First-principles data

When an unsupported monoclinic θ-Al2O3(001) film (C2/m, 6 cation layers) (hkl for a 11.8 × 2.9 × 5.6 Å cell, 2×1 in-plane cell, +3 HF per face per 34 Å²) is calculated with r2SCAN+rVV10 (remark: not checked against measurements), the average bond length of 4-fold coordinated surface O is 1.93 angstrom, the average Bader charge on surface O atoms bonded to 4 cations is -1.68 e, the average bond length of surface OH bridging 2 metal atoms is 1.82 angstrom, the average Bader charge of surface OH bonded to 2 cations is -0.86 e and the ⟨q_Bader⟩ of surface H2O not bound to cations is 0.06 e.
We ran rev-vdW-DF2 on the reaction of adsorbed N2H4 with adsorbed Br to give adsorbed NH2NH and adsorbed HBr on Mo(110) pre-covered with 5.3 Br atoms per nm² (lateral cell area: 1.12 nm²) (remark: this method missed its lab check on clean surfaces' barriers; the layer rearranges into a higher form than its reference, and a lower one may exist; the clean surface's value is doubtful) and found that its change in apparent activation energy relative to the clean surface, both measured from the gas phase is 0.87 eV.
When a free-standing 1.9 nm thick (111) film of Ag (Fm-3m) (8 atomic layers) is calculated with PBEsol on rescaled r2SCAN geometries (remark: not checked against measurements), the energy per atom relative to the bulk crystal at 0 K is 0.112 eV per atom and the surface excess energy based on nominal area at 0 K is 1.01 J m-2.
We ran r2SCAN+rVV10 on a free-standing (-101) slab of monoclinic (P21/c) HfO2 with 8 cation layers (3 added O (peroxo) per side per 35 Å² cell) (remark: not checked against measurements) and found that its interlayer spacing between cation layers 1 and 2 (numbered from the surface, averaged over both faces) is 2.046 angstrom, its interlayer spacing between cation layers 2 and 3 (numbered from the surface, averaged over both faces) is 1.988 angstrom, its interlayer spacing between cation layers 3 and 4 (numbered from the surface, averaged over both faces) is 1.972 angstrom and its interlayer spacing between cation layers 4 and 5 (numbered from the surface, averaged over both faces) is 1.976 angstrom.
We ran PBEsol (partly with r2SCAN force constants) + T-matrix and Boltzmann transport on the Na_i defect in wurtzite aluminum nitride (P6_3mc) (defect charge +1, conc. 1E20 cm-3, temp. 300 K, relaxation-time approx., w/o free-carrier scattering) (remark: the same calculation in r2SCAN missed its lab check on dopants that give free carriers; the defect's scattering is probably a little low) and found that its phonon frequency at 50% thermal conductivity accumulation is 3.7 THz and its phonon MFP at 50% thermal conductivity accumulation is 490 nm.
When the abstraction reaction InF3 + H → InF2 + HF in the gas phase is calculated with transition-state theory with Eckart tunneling on PW6B95-D3(BJ)//ωB97X-D3(BJ) (remark: overstated, as the saddle lies below the reactants), the log10 rate constant (cm3 molecule-1 s-1, 100 °C, high-P limit) is -9.8, the log10 rate constant (cm3 molecule-1 s-1, 200 °C, high-P limit) is -9.9, the log10 rate constant (cm3 molecule-1 s-1, 300 °C, high-P limit) is -9.9 and the log10 rate constant (cm3 molecule-1 s-1, 400 °C, high-P limit) is -9.9.
We ran r2SCAN+rVV10 on the etch step (*O)3SiF + NH3(g) → (*O)2SiF(NH2) + *OH (NH3 breaking the Si-O back bond) on α-cristobalite SiO2(101) with 4.9 single silanols per nm² (1.63 nm² cell) (remark: not checked against measurements) and found that its binding energy of the reactant to the surface (negative if bound) is -0.81 eV, its E(product) − E(separated reactants) is 0.25 eV and its net energy change from non-interacting reactants to product at the preferred site among those tested is 0.16 eV.
When the aqueous cleavage of the Si-N bond of SiCl(OH)2-NHSiH3 (a cluster model of nitride with leftover Cl) by HF (associative pathway, 3 additional explicit waters, etchant concentration 1 mol/L) is calculated with ωB97M-V/SMD//B3LYP-D4 (remark: this method missed its lab check; the change with temperature is unreliable; ωB97M-V's Si-N barriers are far below those from measured etch rates), the overall free-energy barrier ΔG‡ (80 °C, largest climb from the reactants or any earlier minimum) is 53.6 kJ mol⁻¹ and the log10 of the Eyring rate constant per bond (s⁻¹) at 80 °C and 1 M etchant is 4.9.